Hf(CH3O)(MeCp)2(CH2) adsorbed on Si-terminated HfSi(210) (axes b < c < a)
functional: rev-vdW-DF2
max. Hf-C bond length (adsorbate): 2.61 Å
longest C-C bond length in the adsorbate: 1.50 Å
Hf-O bond length of the adsorbed species: 2.17 Å
C-O bond length of the adsorbed species: 1.43 Å